Formula  Case  Theory  Remark  min E_seg vs. substitutional solute in bulk Ir (E_seg < 0: segregation favored) [eV]
interfacial Mg in the Ir(111)/Ta-TaN(0001) coincidence interface (Ta-terminated TaN, WC structure type)  one solute atom per 1.02 nm², matched at 16:13 surface cells, rotated by 13.9°, TaN strained by 2.7% and 2.7%  PBEsol  not checked against measurements; an idealized interface, with no sites tried inside the TaN  -0.20